Calculated properties

Ga4 N1 P2 Sb1 (space group Cm, no. 8) / GGA-PBEsol / electronic DOS in a window of about ±0.4 eV centered on the Fermi energy 0.137 states/eV per atom
Cu5 Pd2 (space group C2/m, no. 12) / PET-OMat-S (machine-learned potential) / enthalpy of formation -0.1 eV/atom